Ru(0001)-(2×2) with 0.25 ML of O in hcp sites, O atom (in O2; bonded to O, and to 2 Ru of the surface) of reacted O3 (split into O (on Ru) and O2 (on Ru)), coverage 0.99 per nm²
functional: PBEsol ΔSCF on r2SCAN+rVV10 geometries
remark: other products may be lower
O 1s core-level binding energy relative to EF (calibrated against one experimental peak): 531.50 eV

baddeleyite-type hafnium(IV) oxide, cadmium dopant on a hafnium site, in its lowest form at each charge
functional: HSE
remark: not checked against measurements
V_rel (q = -2, EF = VBM): 8.3 Å3
charge-state -2 relaxation volume, Fermi level pinned to the conduction band edge: 8.2 Å3
strain derivative of the defect formation energy, dE_f/dε, for biaxial tension in the (001) plane, q = -2, EF at the VBM: -203 meV/%
first derivative of the defect formation energy with respect to tensile strain, [100] uniaxial stress, q = -2, Fermi level pinned at the top of the valence band: -119 meV/%

substitutional O2 at the Se site in a freestanding InSe monolayer
functional: dielectric-dependent range-separated hybrid r2SCAN
remark: a charge is only barely stable
most stable charge state for EF at midgap: 0.00 e
highest stable charge state: 1 e
lowest thermodynamically stable charge state: -2 e

TeS2⁻(g) → TeS(g) + S⁻(g)
functional: ωB97M-V//ωB97X-D3(BJ)
remark: not checked against measurements
dissociation energy D_0: 3.08 eV

AlN(0001), with NH2 on three in four of the top Al atoms and NH3 on the rest, after replacing 6.0 NH2 per nm² by Br, reaction NH2(surface) + HBr(g) → Br(surface) + NH3(g), 1.00 nm² cell
functional: HSE06//r2SCAN+rVV10
remark: not checked against measurements; a rebuilt layer, which a real surface needn't reach; the polar slab has an unscreened field
mean energy of reaction for building up this coverage from zero: -0.68 eV
coverage-averaged reaction energy, 3.0 nm⁻² → this coverage: -0.43 eV

electron-attachment-induced cleavage of vapor-phase CH2FCHF2 into neutral CH2FCHF and the atomic fluorine anion, parent molecule: 1,1,2-trifluoroethane
functional: B2GP-PLYP-D3(BJ)//ωB97X-D3(BJ)
remark: not checked against measurements
thermodynamic threshold (T = 0 K): 1.61 eV

hcp Ru(0001) / 4 atomic planes of bcc Ta(110) / fcc Rh(111) junction, listed from the bottom up, matched at 11:9:11 surface cells, strained by up to 0.3%, each crystal's close-packed rows turned from the last one's by 5° then 5°
functional: r²SCAN
remark: this method missed its lab check; an idealized interface; it has moments that may be an artifact
work of adhesion (between the lower Ru and the Ta): 5.36 J/m²
work of adhesion between the tantalum and the upper rhodium: 5.61 J/m^2

complex-formation equilibrium Cu(H2O)4⁺ + C2H2O2S²⁻ = Cu(C2H2O2S)(H2O)2⁻ + 2 H2O in aqueous medium, ligand, in any protonation state: thioglycolate
functional: PBE0-D3(BJ)/SMD//B3LYP-D4 with no outer waters
remark: the same calculation in ωB97M-V/SMD missed its lab check; the method's mean absolute error on like measurements is 8.8 log units
binding constant expressed as log10 K at 25 °C: 23.7

zinc-blende gallium monoarsenide, nitrogen dopant on an arsenic site, in its lowest form at each charge
functional: r²SCAN
Ω_rel at q = 0: -29.3 Å3
strain derivative of the formation energy in charge state 0 under tensile biaxial strain in the (001) plane: 151 meV/%
slope of defect formation energy vs. axial tensile strain, uniaxial stress in the [110] direction, q = 0: 74 meV/%

gaseous SnCpMe2, name: (cyclopentadienyl)dimethyltin
functional: ωB97M-V//ωB97X-D3(BJ)
remark: not checked against measurements
first adiabatic ionization energy: 5.90 eV

bixbyite yttrium sesquioxide, interstitial tantalum
functional: DD-RSH-CAM
remark: a lower state may be missing; a further charge may be stable; this method missed its lab check
maximum stable charge state: 5 e
lowest stable defect charge state: -1 e

amorphous phase of In-Ga-Zn-O with 2:1:1 cation stoichiometry, O atom (bonded to 3 In; 3.97 Å from the defect) at an O vacancy holding two H (charge +2; as one H on metal and a hydroxyl; the missing O was bonded to 1 In, 1 Ga and 2 Zn; nearest metals In at 1.8 Å, Zn at 2.0 Å, Zn at 2.2 Å, Ga at 2.4 Å and Zn at 3.6 Å)
functional: LAK on r2SCAN geometries
remark: such values missed their lab check; a learned potential made the glass
oxygen-17 quadrupolar coupling C_Q: 4.84 MHz

surface reaction SiHBr2_ads → SiBr2_ads + H_ads on single-crystal Mo(111)
functional: r2SCAN+rVV10//rev-vdW-DF2
remark: not checked against measurements
energy of reaction with all species adsorbed separately: -0.32 eV

acid dissociation [Co(OH)(H2O)5]⁺ ⇌ [Co(OH)2(H2O)4] + H⁺ in water
functional: LC-ωPBE-D3(BJ)/SMD//B3LYP-D4 with no outer waters and a literature proton hydration energy
remark: the same calculation in ωB97M-V/SMD missed its lab check; the method's mean absolute error on like measurements is 4.1 log units
dissociation constant (pKa, 25 °C): 14.1

amorphous SiO2 with 4.1×10¹⁴ OH/cm², reaction O-[C5H13O2Si]* + MoCl5 → O-MoCl4* + [C5H13O2Si]Cl at a full inhibitor layer of trimethoxy(propyl)silane (bound by Si(nPr)(OMe)3 + H* → SiC5H13O2* + CH4O; 2.8 per nm²), less one molecule per cell,, 1.45 nm² cell, gas at 10 Pa
functional: transition-state theory on HSE06-D3(BJ)//r2SCAN+rVV10
remark: not checked against measurements; one patch of a glass that a learned potential made; the slab has a lower form; with estimated vibrations
log10 of the surface reaction rate constant relative to the adsorbed state, k in s⁻¹, T = 400 °C: -6.6

an O vacancy in amorphous In-Ga-Zn oxide (In:Ga:Zn = 4:1:1), mean over samples
functional: HISS + transition-state theory with r2SCAN prefactors
remark: a learned potential made the glass; not checked against measurements
Arrhenius activation energy of the defect diffusivity (q = +2, 100–400 °C): 1.59 eV

Ir(111) (clean surface), Cl atom (bonded to Ta, and to Ir of the surface; one of 4 alike) of intact adsorbed TaCl5, coverage 0.98 per nm²
functional: RPBE ΔSCF on r2SCAN+rVV10 geometries
remark: not checked against measurements
Cl 2p3/2 binding energy plus the adsorbate-free surface's work function, minus the 2p3/2 binding energy of Cl bonded to Ta in gaseous TaCl5 at 2.27 Å from its heavy neighbor: -2.47 eV

AlMe2Cl adsorbed on Si(100)-(2×1), with one OH and one H on each dimer, and every OH on the same side of the row, coverage 0.85 per nm², intact
functional: HSE06-D3//r2SCAN+rVV10
remark: not checked against measurements
adsorption energy referenced to ½ [Me2AlCl]2: -0.95 eV

amorphous phase of In-Ga-Zn-O with 5:1:6 cation stoichiometry, O atom (bonded to 1 In and 3 Zn; 3.88 Å from the defect) at an O vacancy (charge +2; the missing O was bonded to 2 In and 2 Zn; nearest metals In at 2.2 Å, Zn at 2.2 Å, Zn at 2.2 Å, In at 2.3 Å and Zn at 3.6 Å)
functional: HSE06 on r2SCAN geometries
remark: such values missed their lab check; a learned potential made the glass; includes a lasting rearrangement of the glass
oxygen-17 quadrupolar coupling C_Q: 1.47 MHz

AlCl3I adsorbed on Al/Sc-terminated Al3Sc(111)
functional: rev-vdW-DF2
remark: this method missed its lab check
ΔE_form (ref. Al(s), HCl(g), HI(g), H2(g)): -6.06 eV

bare Cu(111) slab, reaction Hf(MeCp)2Me(OMe) → Hf(MeCp)2(OMe)* + Me* (Hf(MeCp)2Me(OMe) = methoxo(methyl)bis(methylcyclopentadienyl)hafnium) at a full inhibitor layer of butylphosphonic acid (bound by BuPO3H2 → PC4H10O3* + ½ H2; 5.4 per nm²), 1.48 nm² cell, gas at 10 Pa
functional: transition-state theory on optB88-vdW//r2SCAN+rVV10
remark: not checked against measurements; a surface atom is drawn up, over an unknown barrier; from a constrained structure, not a true saddle; the inhibitors move aside, over an unknown barrier; the top may be a constrained point on the way into the layer; with estimated vibrations
Arrhenius activation energy referenced to the adsorbed state at 250 °C: 2.95 eV
log10 of the surface reaction rate constant relative to the adsorbed state, k in s⁻¹, T = 250 °C: -15.7
log10 of the gross forward rate per site in s⁻¹ at 250 °C, not corrected for the reverse reaction: -24.1

a-In-Ga-O (cation ratio In:Ga = 1:5), O atom (neighbours Ga at 1.86 Å (which has 4 O), Ga at 1.88 Å (5 O), Ga at 2.10 Å (5 O)), defect-free, quenched sample 2
functional: LAK ΔSCF on r2SCAN geometries
remark: not checked against measurements; a learned potential made the glass
XPS chemical shift ΔEb of the O 1s level relative to its mean in the defect-free film: -0.21 eV

La2Si2O7 (amorphous), reaction La-O + H2O → La-OH + H-O of one molecule with one La-O bond, at one 2.75 Å bond picked for a low transition state, with the attacked La bonded to 8 O, and the leaving O to 1 Si and 2 La at angles of 92° and 98° to the bond
functional: r2SCAN on r2SCAN+rVV10 geometries
remark: barely checked against measurements; a learned potential made the glass; other bonds change too; probably about 0.2 eV too low, to judge by coupled cluster on molecules; the search is unsure in glasses with a metal; the attacked bond doesn't fully break; the product is barely a minimum
barrier height ΔE‡ relative to the infinitely separated molecule and glass: -0.52 eV
activation energy Ea from the lowest-energy pre-reaction state at the bond: 0.14 eV

reactant complex of the gas-phase abstraction Ru(C6H6)(chd) + CH3 → Ru(cyclo[CH2CHCHCHCHCH])(C6H6) + CH4, doublet; chd: 1,3-cyclohexadiene
functional: ωB97X-D3(BJ)
ΔS(298 K, 1 bar) relative to separated reactants: -106.8 J/(mol K)
Hirshfeld partial charge summed over the first reactant's atoms: -0.01 e
total spin population on the atoms of the first reactant: 0.02

single Au atom adsorbed at an A-type, square-microfaceted step of Ni(111)
functional: transition-state theory on RPBE
remark: the same calculation in r2SCAN+rVV10 missed its lab check on barriers; the prefactor is assumed, and may be tenfold off
push-out rate per path for descending the step at 25 °C: 93 s⁻¹
push-out rate per path for descending the step at 100 °C: 9600 s⁻¹
push-out rate per path for descending the step at 250 °C: 1.9e+06 s⁻¹
push-out rate per path for descending the step at 400 °C: 3.6e+07 s⁻¹

a-In-Zn-O (cation ratio In:Zn = 1:2), In atom (neighbours O at 2.06, 2.11, 2.14, 2.17 and 2.20 Å; nearest metal Zn at 2.99 Å; 2.36 Å from the defect) at an O vacancy (charge +2; the missing O was bonded to 3 In and 2 Zn; nearest metals Zn at 2.2 Å, In at 2.4 Å, In at 2.4 Å, Zn at 2.4 Å and In at 2.6 Å)
functional: r²SCAN
remark: such values missed their lab check, which had only other elements; a learned potential made the glass
C_Q(¹¹⁵In): 232 MHz
quadrupolar asymmetry parameter ηQ: 0.84

amorphous phase of In-Ga-Zn-O with 1:1:2 cation stoichiometry, H atom (neighbours Ga at 1.60 Å (which has 3 O), Ga at 1.82 Å (4 O), Zn at 2.24 Å (4 O); nearest O at 2.47 and 2.74 Å) at an O vacancy holding one H (charge +1; as H on metal; the missing O was bonded to 2 Ga and 1 Zn; nearest metals Ga at 1.7 Å, Ga at 1.9 Å, Zn at 2.0 Å, In at 3.2 Å and Zn at 3.4 Å)
functional: HSE06 on r2SCAN geometries
remark: such values missed their lab check, which had only other elements; a learned potential made the glass
C_Q(²H): 0.085 MHz
quadrupolar asymmetry parameter ηQ: 0.33

diamond-cubic germanium, substitutional bromine atom
functional: HSE
remark: an unsure finite-size correction; a charge may not be stable; this method missed its lab check on levels
ZPL for capture of a valence-band hole (initial charge state 0): 0.45 eV
E_rel (h⁺ capture at q = 0): 0.25 eV
mean phonon energy Eph for capture of a hole by the 0 charge state: 16 meV
classical barrier height Eb for nonradiative h⁺ capture at q = 0: 0.04 eV

reaction Ti(CH3CH(CH3)O)* → Ti(CH3C(CH3)O)* + H* on N/Ti-terminated TiN(100)
functional: optB88-vdW//rev-vdW-DF2
remark: this method puts whole depositions too far uphill
energy of reaction with all species adsorbed separately: 0.90 eV

gas-phase dissociative electron attachment e⁻ + BMe2(CH2tBu) → BMe(CH2tBu)⁻ + CH3
functional: r2SCAN-D4//ωB97X-D3(BJ)
remark: not checked against measurements
thermodynamic threshold (T = 0 K): 3.92 eV

amorphous InGaZnO4 of low density (4.75 g/cm³), Ga atom (bonded to 4 O; 3.86 Å from the defect) at an O vacancy (charge +2; the missing O was bonded to 2 In and 1 Zn; nearest metals Zn at 2.4 Å, Zn at 2.8 Å, In at 2.9 Å, Ga at 3.9 Å and Zn at 4.0 Å)
functional: HSE06 on r2SCAN geometries
remark: such values missed their lab check; a learned potential made the glass; includes a lasting rearrangement of the glass
⁷¹Ga quadrupole coupling constant (C_Q): 23.9 MHz

amorphous AlOF, reaction Al* + 3 F* + pyridine(g) → Al vacancy + AlF3(py)(g) (py = pyridine) at a top Al atom (originally bonded to 4 F and 2 O), in a rebuilt form of the surface, 1.39 nm² cell
functional: ωB97M-V//r2SCAN+rVV10
remark: not checked against measurements; one site of one small amorphous model
overall reaction energy, normalized per atom removed: 3.47 eV